We ran WC on a (11-20)-oriented surface of rhombohedral lithium azide (R-3m, No. 166) (9.7 Å thick layer) and found that its ionization potential is 6.02 eV.

When the (11-20) surface of RbPtO6I (P312) (10.4 Å film) is calculated with vdW-DF2, the ionization potential is 6.10 eV.

We ran HSE06 on a (11-20)-oriented surface of rhombohedral CuInO3 (R3m, No. 160) (6.8 Å thick layer) and found that its ionization potential is 6.64 eV.

We ran PBEsol on the (100) surface of BaSrCdAs2 (Cmc21) (4.5 Å film) and found that its ionization potential is 2.60 eV.

When an ultrathin sheet of trigonal HfSnPtS6 (P312, No. 149) (2-layer) is calculated with HISS, the ionization potential is 7.53 eV.

We ran HSE06 on the (110) surface of TlCuZrSe3 (Cmcm) (11.0 Å film) and found that its ionization potential is 5.47 eV.

We ran HSE12s on the (11-20) surface of Na2Li2SrP2 (R-3m) (8.8 Å film) and found that its ionization potential is 3.76 eV.

When a (100)-oriented surface of orthorhombic ordered Si0.5Ge0.25Sn0.25 (Ama2, No. 40) (8.0 Å slab, dangling bonds saturated with H) is calculated with PBEsol, the ionization potential is 4.58 eV.

We ran PBEsol on a (101)-oriented surface of tetragonal hafnium oxide (P42/nmc, No. 137) (5.8 Å thick layer) and found that its ionization potential is 6.63 eV.

We ran optPBE-vdW on a slab model of the (11-20) surface of ScCuO2 (thickness ≈ 10 Å, Y substituted for the outermost Sc) and found that its ionization potential is 3.59 eV.

We ran r²SCAN+rVV10 on a (101)-oriented surface of scheelite-type yttrium orthovanadate (I41/a, No. 88) (4.6 Å thick layer) and found that its ionization potential is 7.26 eV.

We ran r²SCAN+D3(BJ) on an ultrathin sheet of In2Po5 and found that its ionization potential is 4.79 eV.